Relaxed structures from a DFT study of these cases:
- the reaction Al(acnac)2* + F* + Hacnac(g) → Al(acnac)3* + HF(g) (acnac = 4-iminopent-2-en-2-olate) at a top Al atom (originally bonded to 6 F) on α-AlF3(01-12) at its sixfold site
- the reaction Al(acnac)3* → Al vacancy + Al(acnac)3(g) (acnac = 4-iminopent-2-en-2-olate) at a top Al atom (originally bonded to 6 F) on α-AlF3(01-12) at its sixfold site
- the reaction Al* + 3 F* → Al vacancy + AlF3(g) at a top Al atom (originally bonded to 6 F) on α-AlF3(01-12) at its sixfold site
- the reaction Al* + 3 F* + 3 Hacnac(g) → Al vacancy + Al(acnac)3(g) + 3 HF(g) (acnac = 4-iminopent-2-en-2-olate) at a top Al atom (originally bonded to 6 F) on α-AlF3(01-12) at its sixfold site
- the vacancy left by removing a top Al atom (originally bonded to 6 F) and 3 F on α-AlF3(01-12) at its sixfold site
- the etch reaction AlF3(s) + 3 Hacnac(g) → Al(acnac)3(g) + 3 HF(g) (acnac = 4-iminopent-2-en-2-olate) of bulk AlF3 (R-3c)
- a top Al atom (originally bonded to 6 F) carrying 2 acnac (the surface has 2 F fewer; acnac = 4-iminopent-2-en-2-olate) on α-AlF3(01-12) at its sixfold site
- a top Al atom (originally bonded to 6 F) carrying 3 acnac (the surface has 3 F fewer; acnac = 4-iminopent-2-en-2-olate) on α-AlF3(01-12) at its sixfold site

They can include metastable forms and reference structures, such as a clean host or a free molecule. Learned potentials proposed many of the starting structures, and made any amorphous part.

A slab (Al48C15F141H24N3O3), relaxed in r2SCAN+rVV10 with the first 56 atoms held:
234
Lattice="13.872 0 0 0.5614 13.8607 0 0 0 30" pbc="T T F"
F 6.68 0.451 6
F 13.616 0.451 6.001
F 3.353 3.916 6
F 10.285 3.914 6.001
F 6.958 7.379 6.001
F 13.898 7.383 6
F 3.633 10.847 6
F 10.57 10.849 6
F 1.965 0.369 7.363
F 8.901 0.369 7.363
F 3.991 1.794 7.396
F 10.927 1.794 7.397
F 5.574 3.834 7.363
F 12.509 3.834 7.362
F 0.663 5.26 7.395
F 7.6 5.259 7.396
F 2.246 7.3 7.363
F 9.181 7.299 7.362
F 4.272 8.725 7.396
F 11.207 8.725 7.395
F 5.854 10.765 7.363
F 12.791 10.765 7.363
F 0.944 12.19 7.396
F 7.88 12.19 7.396
Al 0.153 0.141 7.579
Al 7.089 0.141 7.579
Al 3.762 3.606 7.579
Al 10.697 3.606 7.58
Al 0.434 7.072 7.579
Al 7.37 7.071 7.579
Al 4.042 10.536 7.579
Al 10.978 10.537 7.579
Al 3.605 0.18 7.966
Al 10.541 0.18 7.967
Al 0.277 3.646 7.966
Al 7.214 3.645 7.967
Al 3.886 7.111 7.966
Al 10.822 7.111 7.965
Al 0.559 10.576 7.966
Al 7.494 10.576 7.966
F 6.93 1.913 8.076
F 13.866 1.913 8.076
F 2.002 3.298 8.083
F 8.938 3.297 8.086
F 3.603 5.378 8.076
F 10.539 5.378 8.075
F 5.611 6.763 8.085
F 12.546 6.763 8.082
F 7.211 8.843 8.075
F 14.147 8.843 8.077
F 2.283 10.227 8.084
F 9.219 10.228 8.083
F 3.883 12.308 8.076
F 10.819 12.308 8.077
F 5.891 13.693 8.084
F 12.827 13.693 8.084
F 4.149 3.342 9.416
F 0.829 6.79 9.408
F 7.746 6.81 9.42
F 4.437 10.269 9.417
F 7.993 13.741 9.42
F 11.053 3.368 9.462
F 11.333 10.251 9.452
F 1.099 13.744 9.451
F 3.309 0.611 9.62
F 10.244 0.578 9.614
F 6.915 4.089 9.615
F 13.833 4.075 9.608
F 3.559 7.548 9.613
F 10.489 7.514 9.612
F 7.203 11.011 9.619
F 14.103 11.012 9.603
F 2.131 4.077 10.838
F 12.674 7.514 10.826
F 0.962 8.941 10.83
F 2.422 10.993 10.845
F 11.508 12.36 10.835
F 5.457 0.616 10.937
F 12.413 0.591 10.876
F 0.688 2.011 10.915
F 7.585 2.035 10.882
F 4.266 5.501 10.881
F 5.725 7.545 10.864
F 7.879 8.962 10.871
F 4.566 12.425 10.89
F 9.069 4.083 10.965
F 11.186 5.453 10.962
F 9.362 10.999 10.979
Al 7.219 0.285 11.144
Al 3.875 3.754 11.12
Al 0.547 7.208 11.107
Al 7.483 7.224 11.126
Al 4.17 10.687 11.12
Al 0.258 0.276 11.205
Al 10.818 3.696 11.244
Al 11.122 10.674 11.211
Al 0.416 3.742 11.322
Al 7.352 3.763 11.348
Al 4.016 7.228 11.341
Al 10.956 7.199 11.32
Al 0.703 10.673 11.301
Al 10.69 0.233 11.371
Al 3.734 0.296 11.36
Al 7.639 10.694 11.352
F 9.461 13.78 11.545
F 10.41 2.003 11.585
F 3.49 2.063 11.624
F 5.586 3.45 11.605
F 12.564 3.404 11.614
F 7.083 5.536 11.613
F 14.049 5.518 11.607
F 2.263 6.91 11.624
F 9.192 6.911 11.624
F 3.775 8.991 11.62
F 10.721 8.961 11.622
F 12.851 10.31 11.623
F 5.878 10.358 11.614
F 7.352 12.445 11.629
F 14.34 12.41 11.627
F 2.561 13.815 11.63
F 14.099 7.727 12.846
F 6.992 0.77 12.904
F 3.543 4.234 12.856
F 7.131 7.724 12.855
F 3.844 11.162 12.864
F 13.854 0.701 12.966
F 0.872 3.497 13.029
F 10.589 3.985 13.033
F 11.418 6.922 13.004
F 1.151 10.329 13.014
F 10.918 11.1 13.023
F 11.565 13.743 12.977
F 4.12 0.04 13.101
F 7.708 3.517 13.072
F 4.394 6.965 13.08
F 8.012 10.39 13.077
F 11.544 8.98 14.248
F 5.697 4.175 14.345
F 12.708 4.16 14.348
F 0.97 5.658 14.336
F 9.326 7.679 14.315
F 1.229 12.513 14.258
F 7.861 5.687 14.408
F 4.556 9.102 14.426
F 6.018 11.055 14.405
F 13.028 11.136 14.374
F 8.111 12.563 14.375
F 2.088 0.647 14.489
F 4.263 2.182 14.488
Al 3.973 3.921 14.489
Al 0.653 7.382 14.471
Al 7.59 7.412 14.481
F 2.389 7.637 14.45
Al 4.29 10.841 14.489
Al 7.36 0.461 14.562
Al 0.249 0.365 14.705
Al 11.336 10.669 14.711
Al 0.903 10.841 14.744
F 11.14 2.086 14.82
Al 0.559 3.889 14.792
Al 10.958 3.858 14.833
Al 11.078 7.312 14.769
Al 3.849 0.427 14.912
F 9.059 0.58 14.865
Al 7.459 3.929 14.867
F 10.664 5.622 14.898
Al 4.169 7.355 14.906
Al 7.796 10.84 14.864
F 12.344 0.028 15.031
F 5.689 0.144 15.124
F 0.172 2.134 15.078
F 7.124 2.136 15.111
F 2.354 3.58 15.076
F 9.197 3.641 15.13
F 3.838 5.561 15.137
F 12.93 7.043 15.12
F 5.966 7.084 15.101
F 0.517 9.066 15.13
F 2.655 10.495 15.077
F 9.605 10.625 15.065
F 7.493 9.035 15.155
F 4.145 12.459 15.159
Al 10.87 0.737 15.99
F 0.407 4.379 16.42
F 7.059 4.364 16.445
F 10.794 7.648 16.402
O 10.946 12.854 16.426
F 3.585 0.766 16.546
F 3.878 7.761 16.504
H 12.614 9.488 16.453
N 11.894 10.202 16.48
F 7.482 11.215 16.472
O 0.726 11.328 16.512
H 12.519 4.448 16.628
N 11.586 4.04 16.668
C 0.951 13.698 16.795
H 2.048 13.722 16.845
O 9.743 1.727 17.055
H 8.59 13.853 17.135
C 14.35 12.38 17.165
C 10.129 12.381 17.349
N 12.32 1.137 17.366
C 13.606 0.956 17.471
H 7.188 1.884 17.649
H 1.478 2.149 17.645
C 11.277 10.203 17.629
C 9.208 2.609 17.832
C 11.033 4.321 17.823
H 12.027 1.958 17.889
C 10.276 11.145 17.926
C 9.028 13.218 17.897
C 0.597 1.896 18.24
C 9.811 3.779 18.257
H 12.548 12.306 18.291
H 8.257 12.584 18.322
C 7.833 2.344 18.394
H 11.394 6.32 18.369
H 12.475 8.587 18.392
H 13.95 2.811 18.517
C 13.618 12.171 18.453
H 12.797 5.281 18.578
H 8.865 0.02 18.664
H 7.377 3.282 18.696
C 11.714 5.329 18.704
C 11.623 9.201 18.681
H 9.597 10.905 18.732
H 10.765 8.543 18.823
H 13.783 11.149 18.789
H 9.293 4.32 19.038
H 0.971 1.388 19.135
H 13.93 12.885 19.213
H 7.876 1.68 19.26
H 11.824 9.696 19.634
H 11.453 5.208 19.754

A slab (Al48C15F141H24N3O3), relaxed in r2SCAN+rVV10 with the first 56 atoms held:
234
Lattice="13.872 0 0 0.5614 13.8607 0 0 0 30" pbc="T T F"
F 6.68 0.451 6
F 13.616 0.451 6.001
F 3.353 3.916 6
F 10.285 3.914 6.001
F 6.958 7.379 6.001
F 13.898 7.383 6
F 3.633 10.847 6
F 10.57 10.849 6
F 1.965 0.369 7.363
F 8.901 0.369 7.363
F 3.991 1.794 7.396
F 10.927 1.794 7.397
F 5.574 3.834 7.363
F 12.509 3.834 7.362
F 0.663 5.26 7.395
F 7.6 5.259 7.396
F 2.246 7.3 7.363
F 9.181 7.299 7.362
F 4.272 8.725 7.396
F 11.207 8.725 7.395
F 5.854 10.765 7.363
F 12.791 10.765 7.363
F 0.944 12.19 7.396
F 7.88 12.19 7.396
Al 0.153 0.141 7.579
Al 7.089 0.141 7.579
Al 3.762 3.606 7.579
Al 10.697 3.606 7.58
Al 0.434 7.072 7.579
Al 7.37 7.071 7.579
Al 4.042 10.536 7.579
Al 10.978 10.537 7.579
Al 3.605 0.18 7.966
Al 10.541 0.18 7.967
Al 0.277 3.646 7.966
Al 7.214 3.645 7.967
Al 3.886 7.111 7.966
Al 10.822 7.111 7.965
Al 0.559 10.576 7.966
Al 7.494 10.576 7.966
F 6.93 1.913 8.076
F 13.866 1.913 8.076
F 2.002 3.298 8.083
F 8.938 3.297 8.086
F 3.603 5.378 8.076
F 10.539 5.378 8.075
F 5.611 6.763 8.085
F 12.546 6.763 8.082
F 7.211 8.843 8.075
F 14.147 8.843 8.077
F 2.283 10.227 8.084
F 9.219 10.228 8.083
F 3.883 12.308 8.076
F 10.819 12.308 8.077
F 5.891 13.693 8.084
F 12.827 13.693 8.084
F 4.149 3.342 9.417
F 0.826 6.791 9.41
F 7.744 6.81 9.42
F 11.336 10.248 9.445
F 4.437 10.267 9.415
F 8.003 13.74 9.417
F 11.051 3.366 9.465
F 1.099 13.745 9.452
F 3.299 0.615 9.616
F 10.246 0.577 9.618
F 6.92 4.09 9.617
F 13.843 4.069 9.613
F 3.557 7.549 9.611
F 10.489 7.516 9.611
F 7.197 11.008 9.617
F 14.103 11.011 9.602
F 2.136 4.078 10.85
F 12.671 7.513 10.831
F 0.959 8.939 10.834
F 2.42 10.991 10.84
F 11.503 12.361 10.831
F 5.455 0.615 10.906
F 12.414 0.59 10.878
F 0.693 2.01 10.93
F 7.59 2.039 10.88
F 4.268 5.502 10.875
F 5.722 7.548 10.862
F 7.874 8.96 10.871
F 4.565 12.424 10.879
F 9.072 4.082 10.981
F 11.188 5.452 10.953
F 9.359 10.994 10.967
Al 7.217 0.289 11.136
Al 3.879 3.755 11.121
Al 0.545 7.206 11.11
Al 7.479 7.224 11.125
Al 4.168 10.687 11.116
Al 0.259 0.275 11.205
Al 10.823 3.697 11.249
Al 11.121 10.672 11.195
Al 3.736 0.297 11.349
Al 0.422 3.742 11.338
Al 4.014 7.228 11.338
Al 10.953 7.194 11.319
Al 0.703 10.671 11.3
Al 7.636 10.693 11.349
Al 10.693 0.232 11.384
Al 7.352 3.765 11.353
F 10.416 2.004 11.598
F 3.494 2.062 11.623
F 5.589 3.448 11.605
F 12.568 3.402 11.615
F 7.079 5.538 11.613
F 14.048 5.519 11.61
F 2.261 6.909 11.624
F 9.189 6.908 11.617
F 3.773 8.992 11.617
F 10.721 8.957 11.618
F 12.849 10.309 11.617
F 5.875 10.362 11.616
F 7.353 12.447 11.616
F 14.341 12.407 11.626
F 2.564 13.812 11.631
F 9.458 13.791 11.563
F 6.945 0.791 12.882
F 3.569 4.241 12.859
F 7.123 7.715 12.859
F 14.091 7.72 12.852
F 3.841 11.17 12.858
F 13.851 0.688 12.968
F 0.879 3.517 13.045
F 10.607 4.005 13.038
F 11.407 6.9 13.006
F 1.156 10.329 13.013
F 10.913 11.105 12.993
F 11.585 13.737 12.989
F 4.138 0.036 13.085
F 7.682 3.538 13.085
F 4.391 6.962 13.074
F 8.005 10.372 13.072
F 11.538 8.986 14.219
F 12.718 4.166 14.329
F 9.32 7.663 14.266
F 13.033 11.146 14.342
F 1.251 12.515 14.257
F 8.035 12.557 14.28
F 2.106 0.664 14.441
F 5.699 4.202 14.439
F 0.956 5.667 14.398
F 2.374 7.651 14.431
F 4.537 9.103 14.395
F 6.006 11.031 14.436
Al 7.29 0.452 14.535
F 4.276 2.186 14.464
Al 3.972 3.929 14.499
F 7.85 5.691 14.479
Al 0.639 7.388 14.482
Al 7.586 7.42 14.488
Al 4.278 10.841 14.484
Al 0.301 0.37 14.698
Al 11.34 10.668 14.664
Al 0.904 10.845 14.741
F 11.178 2.067 14.837
Al 0.545 3.89 14.833
Al 10.994 3.864 14.833
Al 11.065 7.317 14.757
Al 3.848 0.436 14.888
Al 7.474 3.913 14.899
Al 4.151 7.366 14.894
Al 7.8 10.859 14.852
F 8.92 0.548 14.979
F 10.682 5.625 14.973
F 9.619 10.704 15.049
F 12.415 0.034 15.111
F 5.654 0.125 15.138
F 0.183 2.121 15.064
F 7.062 2.138 15.099
F 2.364 3.573 15.076
F 9.218 3.617 15.09
F 3.816 5.579 15.133
F 5.955 7.115 15.105
F 12.907 7.073 15.128
F 0.506 9.078 15.135
F 2.652 10.492 15.082
F 4.125 12.467 15.14
F 7.53 9.046 15.17
Al 11.122 0.839 16.165
F 10.731 7.75 16.358
H 12.614 9.57 16.42
F 3.566 0.782 16.521
F 0.43 4.295 16.466
F 7.171 4.28 16.518
F 3.855 7.791 16.488
N 11.891 10.283 16.453
O 0.723 11.342 16.506
F 7.522 11.274 16.458
O 11.542 3.863 16.557
O 11.016 13.04 16.622
C 1.081 13.691 16.805
H 2.177 13.659 16.791
H 8.882 1.453 16.89
N 9.772 1.837 17.173
C 0.542 12.401 17.172
H 8.433 13.751 17.247
C 13.835 0.982 17.507
N 12.556 1.235 17.454
C 10.167 12.498 17.468
H 1.761 2.087 17.607
C 11.303 10.283 17.617
H 11.719 6.324 17.661
C 11.402 4.244 17.774
H 13.181 5.379 17.922
H 12.316 2.051 18.017
C 10.312 11.223 17.959
C 9.003 13.257 18.033
C 0.898 1.873 18.243
C 9.596 2.657 18.18
C 12.132 5.472 18.207
H 12.613 12.355 18.302
H 7.51 2.106 18.372
H 12.554 8.694 18.355
H 0.433 2.809 18.546
C 13.683 12.216 18.464
H 8.323 12.565 18.52
C 11.663 9.254 18.64
H 8.769 0.151 18.746
C 10.574 3.57 18.654
H 10.838 8.542 18.711
H 9.629 10.93 18.744
H 13.841 11.195 18.808
C 8.259 2.723 18.863
H 7.898 3.751 18.863
H 1.294 1.337 19.111
H 14.003 12.933 19.218
H 12.032 5.646 19.277
H 10.409 4.016 19.625
H 11.805 9.71 19.621
H 8.365 2.401 19.903

A slab (Al48C15F141H24N3O3), relaxed in r2SCAN+rVV10 with the first 56 atoms held:
234
Lattice="13.872 0 0 0.5614 13.8607 0 0 0 30" pbc="T T F"
F 6.68 0.451 6
F 13.616 0.451 6.001
F 3.353 3.916 6
F 10.285 3.914 6.001
F 6.958 7.379 6.001
F 13.898 7.383 6
F 3.633 10.847 6
F 10.57 10.849 6
F 1.965 0.369 7.363
F 8.901 0.369 7.363
F 3.991 1.794 7.396
F 10.927 1.794 7.397
F 5.574 3.834 7.363
F 12.509 3.834 7.362
F 0.663 5.26 7.395
F 7.6 5.259 7.396
F 2.246 7.3 7.363
F 9.181 7.299 7.362
F 4.272 8.725 7.396
F 11.207 8.725 7.395
F 5.854 10.765 7.363
F 12.791 10.765 7.363
F 0.944 12.19 7.396
F 7.88 12.19 7.396
Al 0.153 0.141 7.579
Al 7.089 0.141 7.579
Al 3.762 3.606 7.579
Al 10.697 3.606 7.58
Al 0.434 7.072 7.579
Al 7.37 7.071 7.579
Al 4.042 10.536 7.579
Al 10.978 10.537 7.579
Al 3.605 0.18 7.966
Al 10.541 0.18 7.967
Al 0.277 3.646 7.966
Al 7.214 3.645 7.967
Al 3.886 7.111 7.966
Al 10.822 7.111 7.965
Al 0.559 10.576 7.966
Al 7.494 10.576 7.966
F 6.93 1.913 8.076
F 13.866 1.913 8.076
F 2.002 3.298 8.083
F 8.938 3.297 8.086
F 3.603 5.378 8.076
F 10.539 5.378 8.075
F 5.611 6.763 8.085
F 12.546 6.763 8.082
F 7.211 8.843 8.075
F 14.147 8.843 8.077
F 2.283 10.227 8.084
F 9.219 10.228 8.083
F 3.883 12.308 8.076
F 10.819 12.308 8.077
F 5.891 13.693 8.084
F 12.827 13.693 8.084
F 4.152 3.347 9.421
F 0.812 6.803 9.421
F 7.743 6.791 9.419
F 11.342 10.232 9.415
F 4.417 10.259 9.404
F 1.115 13.744 9.433
F 11.059 3.393 9.485
F 7.99 13.754 9.455
F 3.341 0.622 9.62
F 10.254 0.611 9.608
F 6.94 4.054 9.63
F 13.847 4.086 9.611
F 3.56 7.535 9.615
F 10.505 7.488 9.629
F 7.152 11.015 9.598
F 14.072 11.017 9.596
F 12.439 0.616 10.839
F 7.846 8.935 10.829
F 0.92 8.955 10.847
F 2.383 10.986 10.817
F 11.506 12.365 10.755
F 0.716 2.029 10.888
F 7.613 2.011 10.945
F 2.149 4.092 10.858
F 4.27 5.498 10.902
F 5.717 7.528 10.885
F 12.66 7.53 10.878
F 9.325 10.99 10.866
F 4.559 12.414 10.872
F 5.485 0.605 11.011
F 9.088 4.068 11
Al 3.89 3.746 11.13
F 11.201 5.479 11.071
Al 0.536 7.217 11.125
Al 7.477 7.2 11.124
Al 4.135 10.684 11.098
Al 11.079 10.693 11.131
Al 0.281 0.295 11.176
Al 7.254 0.261 11.225
Al 10.726 0.23 11.348
Al 10.836 3.699 11.273
Al 0.435 3.752 11.329
Al 4.005 7.225 11.35
Al 0.66 10.692 11.296
Al 7.607 10.668 11.3
Al 3.752 0.288 11.355
Al 7.368 3.736 11.378
Al 10.945 7.231 11.374
F 9.519 13.742 11.549
F 10.45 1.991 11.626
F 3.495 2.056 11.626
F 5.599 3.436 11.614
F 12.586 3.402 11.624
F 7.094 5.51 11.61
F 14.047 5.525 11.618
F 2.252 6.915 11.626
F 9.189 6.921 11.645
F 3.751 8.988 11.608
F 10.681 9.002 11.594
F 5.843 10.343 11.578
F 12.794 10.353 11.619
F 7.363 12.408 11.628
F 14.328 12.437 11.611
F 2.571 13.808 11.596
F 3.745 11.145 12.826
F 0.059 0.76 12.93
F 3.589 4.218 12.876
F 7.146 7.65 12.865
F 14.103 7.73 12.875
F 10.751 11.156 12.922
F 11.713 13.651 12.918
F 7.122 0.684 12.998
F 0.897 3.521 13.041
F 8.004 10.272 12.987
F 1.052 10.356 13.015
F 7.703 3.51 13.111
F 10.616 4.002 13.054
F 4.355 6.992 13.1
F 11.364 7.155 13.108
F 4.641 13.857 13.085
F 5.935 11.028 14.163
F 8.116 12.421 14.22
F 1.214 12.531 14.227
F 12.748 4.176 14.356
F 0.954 5.69 14.399
Al 4.214 10.828 14.441
F 12.89 11.119 14.365
F 2.139 0.635 14.526
F 4.264 2.149 14.48
Al 3.994 3.891 14.512
F 5.722 4.105 14.479
F 7.846 5.623 14.501
Al 7.551 7.337 14.506
Al 0.622 7.422 14.516
F 2.357 7.666 14.506
F 9.286 7.656 14.494
F 4.49 9.103 14.507
F 9.305 0.448 14.578
F 11.437 9.194 14.646
Al 11.101 10.942 14.604
Al 7.487 0.293 14.727
Al 0.347 0.413 14.653
F 11.236 2.068 14.735
Al 7.659 10.759 14.723
Al 0.766 10.872 14.741
Al 0.587 3.908 14.815
Al 11.008 3.855 14.836
F 12.503 0.011 14.95
Al 3.925 0.39 14.894
Al 7.507 3.822 14.935
F 10.747 5.652 14.947
Al 4.13 7.335 14.94
Al 11.059 7.393 14.933
F 5.686 0.069 14.999
F 2.552 10.542 15.047
F 7.279 2.025 15.134
F 0.209 2.143 15.096
F 2.37 3.566 15.087
F 9.266 3.625 15.141
F 3.818 5.543 15.128
F 5.917 7.021 15.109
F 7.35 8.985 15.064
F 9.437 10.529 15.07
F 12.904 7.105 15.159
F 0.464 9.115 15.157
F 4.15 12.418 15.152
Al 10.808 0.58 15.682
N 11.212 12.312 16.05
H 12.226 12.237 16.183
F 7.174 11.084 16.31
O 14.339 11.599 16.445
O 8.374 13.557 16.431
F 7.161 4.186 16.543
F 0.439 4.348 16.459
F 3.718 0.684 16.554
H 12.521 4.433 16.642
F 3.856 7.714 16.551
F 10.829 7.67 16.584
N 11.623 3.952 16.662
O 9.723 1.517 16.837
C 0.574 0.003 16.94
C 1.293 12.45 16.945
H 1.51 0.45 17.267
N 12.066 0.688 17.303
C 10.686 11.82 17.281
H 11.749 9.966 17.391
H 2.729 10.889 17.358
C 8.339 12.83 17.437
C 13.339 0.767 17.535
H 3.375 12.574 17.459
C 2.517 11.921 17.623
H 7.271 1.676 17.78
C 9.318 2.271 17.802
C 11.115 4.053 17.861
C 9.469 12.043 17.851
H 6.319 13.378 17.853
H 11.578 1.296 17.957
H 0.482 2.563 17.98
C 11.607 10.875 17.991
H 12.593 11.325 18.123
C 9.956 3.388 18.31
C 7.13 12.825 18.322
C 13.829 1.776 18.535
C 8.061 1.859 18.506
H 6.827 11.795 18.504
H 11.426 6.007 18.604
H 12.865 4.997 18.664
H 2.299 11.957 18.698
C 11.785 4.996 18.822
H 9.298 11.496 18.77
H 11.213 10.57 18.957
H 8.246 0.937 19.061
H 13.004 2.237 19.077
H 0.669 1.338 19.235
H 7.729 2.627 19.199
H 9.512 3.796 19.207
H 7.372 13.275 19.288
H 11.562 4.761 19.862

A slab (Al48C15F141H24N3O3), relaxed in r2SCAN+rVV10 with the first 56 atoms held:
234
Lattice="13.872 0 0 0.5614 13.8607 0 0 0 30" pbc="T T F"
F 6.68 0.451 6
F 13.616 0.451 6.001
F 3.353 3.916 6
F 10.285 3.914 6.001
F 6.958 7.379 6.001
F 13.898 7.383 6
F 3.633 10.847 6
F 10.57 10.849 6
F 1.965 0.369 7.363
F 8.901 0.369 7.363
F 3.991 1.794 7.396
F 10.927 1.794 7.397
F 5.574 3.834 7.363
F 12.509 3.834 7.362
F 0.663 5.26 7.395
F 7.6 5.259 7.396
F 2.246 7.3 7.363
F 9.181 7.299 7.362
F 4.272 8.725 7.396
F 11.207 8.725 7.395
F 5.854 10.765 7.363
F 12.791 10.765 7.363
F 0.944 12.19 7.396
F 7.88 12.19 7.396
Al 0.153 0.141 7.579
Al 7.089 0.141 7.579
Al 3.762 3.606 7.579
Al 10.697 3.606 7.58
Al 0.434 7.072 7.579
Al 7.37 7.071 7.579
Al 4.042 10.536 7.579
Al 10.978 10.537 7.579
Al 3.605 0.18 7.966
Al 10.541 0.18 7.967
Al 0.277 3.646 7.966
Al 7.214 3.645 7.967
Al 3.886 7.111 7.966
Al 10.822 7.111 7.965
Al 0.559 10.576 7.966
Al 7.494 10.576 7.966
F 6.93 1.913 8.076
F 13.866 1.913 8.076
F 2.002 3.298 8.083
F 8.938 3.297 8.086
F 3.603 5.378 8.076
F 10.539 5.378 8.075
F 5.611 6.763 8.085
F 12.546 6.763 8.082
F 7.211 8.843 8.075
F 14.147 8.843 8.077
F 2.283 10.227 8.084
F 9.219 10.228 8.083
F 3.883 12.308 8.076
F 10.819 12.308 8.077
F 5.891 13.693 8.084
F 12.827 13.693 8.084
F 4.153 3.339 9.415
F 0.825 6.789 9.409
F 7.746 6.807 9.42
F 4.438 10.263 9.412
F 1.098 13.743 9.447
F 8.012 13.732 9.41
F 11.056 3.376 9.465
F 11.326 10.27 9.47
F 3.29 0.618 9.611
F 10.246 0.572 9.621
F 6.918 4.086 9.617
F 13.834 4.075 9.608
F 3.558 7.547 9.611
F 10.494 7.511 9.617
F 7.201 11.009 9.617
F 14.095 11.014 9.601
F 2.137 4.075 10.839
F 12.671 7.518 10.834
F 0.953 8.941 10.823
F 2.418 10.989 10.829
F 5.451 0.61 10.864
F 12.416 0.593 10.894
F 0.694 2.012 10.91
F 7.586 2.032 10.879
F 4.268 5.497 10.875
F 5.724 7.54 10.861
F 7.873 8.958 10.874
F 4.567 12.419 10.87
F 11.498 12.375 10.868
F 9.073 4.083 10.974
F 11.189 5.461 10.987
F 9.354 11.008 10.991
Al 7.209 0.281 11.12
Al 3.88 3.75 11.118
Al 0.543 7.209 11.108
Al 7.482 7.219 11.125
Al 4.164 10.683 11.11
Al 0.266 0.275 11.195
Al 10.824 3.704 11.245
Al 11.113 10.688 11.248
Al 3.743 0.292 11.337
Al 0.422 3.743 11.322
Al 4.014 7.224 11.336
Al 10.954 7.214 11.337
Al 0.697 10.672 11.295
Al 7.633 10.689 11.349
Al 10.687 0.242 11.393
Al 7.355 3.758 11.35
F 10.413 2.012 11.586
F 3.5 2.057 11.621
F 5.591 3.444 11.608
F 12.569 3.404 11.619
F 7.085 5.528 11.614
F 14.05 5.517 11.606
F 2.262 6.908 11.617
F 9.19 6.912 11.625
F 3.773 8.988 11.616
F 10.71 8.974 11.63
F 12.846 10.323 11.637
F 5.871 10.357 11.609
F 7.346 12.444 11.62
F 14.346 12.412 11.625
F 2.573 13.807 11.62
F 9.447 13.803 11.576
F 14.1 7.721 12.845
F 3.836 11.165 12.85
F 6.869 0.757 12.858
F 3.555 4.231 12.856
F 7.126 7.693 12.855
F 0.032 0.702 12.955
F 0.886 3.507 13.03
F 10.596 3.984 13.042
F 11.406 6.966 13.026
F 1.166 10.322 12.996
F 11.573 13.78 13.01
F 4.163 0.03 13.072
F 7.706 3.502 13.077
F 4.392 6.952 13.07
F 7.996 10.381 13.073
F 10.898 11.147 13.057
F 1.321 12.496 14.245
F 9.304 7.656 14.335
F 11.487 9.061 14.288
F 2.157 0.685 14.403
F 12.722 4.143 14.353
F 5.707 4.201 14.381
F 7.874 5.65 14.438
F 0.955 5.666 14.363
F 2.388 7.626 14.433
F 4.565 9.093 14.396
F 6.008 11.059 14.391
F 13.059 11.172 14.368
F 8.103 12.541 14.423
Al 7.275 0.461 14.495
F 4.294 2.184 14.472
Al 3.986 3.926 14.489
Al 0.641 7.4 14.479
Al 7.577 7.373 14.482
Al 4.286 10.832 14.472
Al 0.393 0.36 14.671
F 8.945 0.66 14.678
Al 0.904 10.823 14.722
F 11.218 2.056 14.817
Al 0.574 3.895 14.795
Al 10.973 3.858 14.822
Al 11.076 7.381 14.801
Al 11.33 10.817 14.798
Al 3.876 0.425 14.878
Al 7.472 3.897 14.88
F 10.711 5.635 14.93
Al 4.161 7.354 14.891
Al 7.782 10.779 14.862
F 12.518 0.008 14.997
F 5.664 0.102 15.134
F 0.23 2.125 15.07
F 7.034 2.129 15.087
F 2.371 3.576 15.081
F 9.221 3.583 15.13
F 3.821 5.562 15.139
F 5.949 7.033 15.091
F 12.918 7.077 15.13
F 7.423 8.992 15.135
F 0.546 9.073 15.116
F 2.667 10.477 15.076
F 9.554 10.476 15.096
F 4.128 12.463 15.131
H 10.129 13.003 15.375
N 10.882 12.565 15.918
Al 11.163 0.694 15.971
F 0.406 4.356 16.431
F 10.749 7.675 16.439
O 12.083 10.134 16.366
F 3.579 0.773 16.511
F 7.123 4.29 16.481
F 3.877 7.786 16.486
F 7.427 11.127 16.472
O 0.78 11.327 16.511
H 12.497 4.458 16.646
N 11.593 3.988 16.67
C 1.145 13.697 16.764
H 2.242 13.733 16.84
O 9.898 1.466 17.014
H 8.696 13.607 16.983
C 10.33 12.22 17.157
C 0.697 12.372 17.193
N 12.492 1.042 17.39
C 13.797 0.931 17.451
H 7.296 1.592 17.481
H 1.629 2.176 17.584
C 11.729 10.24 17.567
C 9.149 12.939 17.703
C 9.295 2.341 17.767
C 11.02 4.172 17.829
H 12.162 1.838 17.93
C 10.824 11.233 17.976
H 8.407 12.216 18.033
C 0.756 1.92 18.187
C 9.826 3.531 18.218
H 13.273 8.961 18.25
C 7.908 2.028 18.267
H 0.211 2.828 18.436
H 11.643 8.331 18.383
C 12.252 9.227 18.524
H 7.423 2.946 18.583
H 12.673 5.323 18.577
H 11.112 6.137 18.565
C 14.075 12.185 18.597
H 13.002 12.379 18.635
H 9.471 13.536 18.554
C 11.609 5.183 18.769
H 14.244 11.156 18.904
H 9.245 4.038 18.977
H 10.389 11.143 18.964
H 7.924 1.331 19.107
H 1.145 1.448 19.095
H 0.689 12.878 19.282
H 12.194 9.558 19.559
H 11.443 4.926 19.815
